a free-standing (101) film of 8 cation layers cut from monoclinic (P21/c) HfO2 (bare) was studied in r²SCAN+rVV10 (remark: not checked against measurements), where its spacing between cation layers 1 and 2 (counted from the surface, mean of both faces) equals 1.214 Å, its spacing between cation layers 2 and 3 (counted from the surface, mean of both faces) equals 1.974 Å, its spacing between cation layers 3 and 4 (counted from the surface, mean of both faces) equals 1.607 Å and its spacing between cation layers 4 and 5 (counted from the surface, mean of both faces) equals 1.730 Å.
Within r²SCAN+rVV10, an unsupported (010) nanosheet comprising 6 cationic layers of antipolar Pbca-ZrO2 (Miller indices referred to a 10.1 × 5.3 × 5.1 Å cell, under -1.5% biaxial strain, clean surfaces) (remark: not checked against measurements) is found to have a spacing between cation layers 1 and 2 (counted from the surface, mean of both faces) of 2.616 Å, a spacing between cation layers 2 and 3 (counted from the surface, mean of both faces) of 2.677 Å and a spacing between cation layers 3 and 4 (counted from the surface, mean of both faces) of 2.656 Å.
Within r²SCAN+rVV10, an unsupported (112) nanosheet comprising 7 cationic layers of t-Hf0.5Zr0.5O2 (P42/nmc) (pristine surface, alternating planes of hafnium and zirconium, indexed using lattice parameters 3.6, 3.6 and 5.2 Å) (remark: not checked against measurements; the film left that phase as it relaxed, and what it became depends on the search) is found to have a spacing between cation layers 1 and 2 (counted from the surface, mean of both faces) of 1.466 Å, a spacing between cation layers 2 and 3 (counted from the surface, mean of both faces) of 2.095 Å and a spacing between cation layers 3 and 4 (counted from the surface, mean of both faces) of 1.761 Å.